First-principles data

Compound; Space group; System; Functional; Remark; Result
RuGa2Al6; P31m; neutral Al vacancy (13-fold site), 27-atom cell; HSE06; -; near-Fermi-level density of states (DOS, window half-width ≈ 0.4 eV) 0.243 states/eV per atom
gold bismuth fluoride AuBi2F12; P-1, No. 2; isolated sheet, 2L; rVV10; doubtful: the cells may differ in a second way, such as a distortion that only some of them made, so their differences needn't come from the stated change; mean interlayer distance 4.407 angstrom
Ga5P2Sb3; R3m; (11-20) surface, 6.2 Å film; TASK; -; electron affinity 4.29 eV
intermetallic VMo11; -; (001)-cut slab, parent-cubic {110} orientation, thickness of about 13 Å, with replacement of the outermost molybdenum by tungsten; optB88-vdW; -; WF 5.11 eV